First-principles data

According to DFT-r2SCAN, orthorhombic MnAlF₅ (space group Immm, #71) (+1.6% equibiaxial strain in (100)) has a lowest optical phonon at the zone centre (negative if imaginary) of 69.94 cm⁻¹.
According to MS0, HfTiSi2C4 (space group P3m1) has a volume of 12.4 Å³/atom.
According to DFT-PBEsol, tetragonal InGaSbN (space group P4/nmm, #129) has a formation energy of 0.39 eV/atom.
According to DFT-PBEsol, trigonal Cs₂LiAlF₆ (space group P3̄m1, #164) (remark: without LO-TO splitting) has a highest zone-center phonon of 666 cm-1.